Simulation summary

K3Cu3W2S7 in P21 (temperature: 300) was studied in scattering in proportion to the density of states in r²SCAN with spin-orbit coupling, where its Seebeck coefficient without doping at 300 K, with scattering in proportion to the density of states equals -130 μV/K.

OsAs2Se in P21/c (temperature: 300) was studied in scattering in proportion to the density of states in r²SCAN with spin-orbit coupling, where its Seebeck coefficient without doping at 300 K, with scattering in proportion to the density of states equals 167 μV/K.

Hf5Ir2Cu3AlSn4 in P1 (temperature: 300) was studied in scattering in proportion to the density of states in r²SCAN with spin-orbit coupling, where its Seebeck coefficient without doping at 300 K, with scattering in proportion to the density of states equals -406 μV/K.